Calculated properties

[r2SCAN+SOC] NiCu (I41/amd), (001) surface, 5.2 Å film (remark: doubtful: it includes the strain energy of another functional's geometry): surface energy = 2.11 J/m²
[rev-vdW-DF2] La₃Bi₇, film, in (010) orientation,, approximately 13 Å thick: calculated band gap = 0.00 eV
[r2SCAN] WAlO₄ (Cmmm), Cd_W, 1/4 substitution: lattice constant a = 6.384 Å, lattice constant b = 6.616 Å, lattice constant c = 2.975 Å, mean distance from the doped site to its 6 nearest neighbours = 2.208 Å, change in volume per atom = 5.385 %
[r2SCAN] BaMg₄In₈ (C2/m), neutral V_In (site 1 of 4), 26-atom simulation cell: density of states within about 0.4 eV of the Fermi level = 0.398 states/eV per atom
[vdW-DF-cx] Zn3SSe2 (Cc) (remark: doubtful: it includes the strain energy of another functional's geometry): energy of formation = -0.71 eV per atom
[r2SCAN] V₈Ni (I4/mmm): lowest optical phonon at the zone centre (negative if imaginary) = 167.7 cm⁻¹
[PBEsol] Ca₄Sn₂N (I4₁/amd), (001) face, 7.2-Å-thick slab: surface energy = 0.67 J/m²
[SG4] Sr₂Pt₂Al₃GaSi₂ (C2): energy of formation = -0.74 eV per atom
[r2SCAN] Pd₉AgSn₂ (P4/mmm): lattice constant a = 4.019 Å, lattice constant c = 11.77 Å
[v2-sregTM] Y₂Pt₄InGa (P3̄m1), (101̄0) face, 7.7-Å-thick slab (remark: doubtful): density of states within about 0.2 eV of the Fermi level = 0.466 states/eV per atom
[OFR2] AgS₂ (Cc), Cl_S (site 3 of 4), 1/32 substitution: calculated widest gap near the Fermi level = 1.072 eV, calculated gap between filled and empty levels = 0.387 eV
[PBEsol] CaNi₂Ga (P6₃/mmc), neutral V_Ni, supercell size: 32 atoms, reference: pure elements: defect formation energy = 0.76 eV
[r2SCAN+SOC] Y₂ZrP₃ (I4/mmm), (100) face, 9.7-Å-thick slab (remark: doubtful: it includes the strain energy of another functional's geometry): surface energy = 1.53 J/m²
[SCAN+rVV10] YRh2B2C (I4/mmm), (100) surface, 3.7 Å film (remark: doubtful: it includes the strain energy of another functional's geometry): surface energy = 2.24 J/m²
[GAM] Ca₅Cu₂In (Fmmm), Mg_In, 1/4 substitution: density of states within about 0.4 eV of the Fermi level = 0.725 states/eV per atom
[r2SCAN+SOC] Pd₅Ge (C2/m): calculated band gap = 0.00 eV
[AM05] HfTeSe₄, Br_Se (next to 2 Hf and 1 Te) in a sheet, 1/24 substitution: calculated widest gap near the Fermi level = 1.030 eV, calculated gap between filled and empty levels = 0.000 eV
[PET-OMAD-S (machine-learned potential)] La₄Ag₃Cu (P4/mmm): bulk modulus = 57 GPa
[PBEsol] Ir₂Rh (Immm), (001) face, 4.0-Å-thick slab: work function = 5.03 eV
[HSE06] ZrPd₂Al₅ (I4/mmm), (100) face, 4.1-Å-thick slab: calculated band gap = 0.00 eV
[r2SCAN+SOC] Hf₂ZrC₂N (P3m1), (112̄0) face, 6.5-Å-thick slab (remark: doubtful: it includes the strain energy of another functional's geometry): surface energy = 3.44 J/m²
[SCAN] CoPt₇ (Fm3̄m): net moment = 0.53 μB per atom
[r2SCAN] MnFe2Ni (P-6m2): density of states within about 0.2 eV of the Fermi level = 1.077 states/eV per atom, mean Fermi velocity = 2.509 10⁵ m/s, spin polarisation near the Fermi level = -71.72 %, largest spin moment on one atom = 3.541 μB
[r2SCAN] Ca₄RhPd₃ (P4/mmm), neutral Rh_Pd (site 1 of 3), 32-atom simulation cell: density of states within about 0.4 eV of the Fermi level = 0.384 states/eV per atom
[SevenNet-0 (machine-learned potential)] Mo4WAl (C2/m): energy of formation = -0.08 eV per atom
[PBEsol] ZnHfN2 (I-42d), (110) surface, 8.3 Å film: ionization potential = 3.99 eV
[r2SCAN] Ge3Te4 (C2/m): volume = 28.2 Å³ per atom
[HSE06] NbW₂S₃Se₃ (P3m1), neutral V_Se (site 1 of 3), supercell size: 36 atoms, reference: pure elements (remark: doubtful: it includes the strain energy of another functional's geometry): defect formation energy = 1.78 eV
[LDA] Hf₅CuZn₄ (P4/mmm) (remark: doubtful: it includes the strain energy of another functional's geometry): energy of formation = -0.14 eV per atom
[HSEsol] Na₄BaAs₂ (R3̄m), (101̄1) face, 12.8-Å-thick slab: ionization potential = 2.25 eV
[r2SCAN] niobium monosulfide (P3̄m1), F_S, 1/18 substitution (remark: doubtful: a label or description may not fit the structure that was computed): mean distance from the doped site to its 6 nearest neighbours = 2.619 Å
[revTPSS] B2 WMo (Pm-3m), neutral W vacancy, 32-atom cell, W-rich (remark: doubtful: it includes the strain energy of another functional's geometry): defect formation energy = 3.74 eV